[rev-vdW-DF2] Rh(hfac)(CO)2 adsorbed on Rh(111) precovered with 2.5 I per nm², 1.57 nm² cell, hfac: hexafluoroacetylacetonate: shortest Rh-Rh bond length at the adsorbate/surface interface = 2.50 Å, shortest C–Rh bond length between adsorbate and surface = 1.98 Å, shortest O–Rh bond length between adsorbate and surface = 2.33 Å, d(Rh–C) in the adsorbate = 2.01 Å, longest carbon-oxygen bond length in the adsorbate = 1.35 Å, longest rhodium-oxygen bond length in the adsorbate = 2.14 Å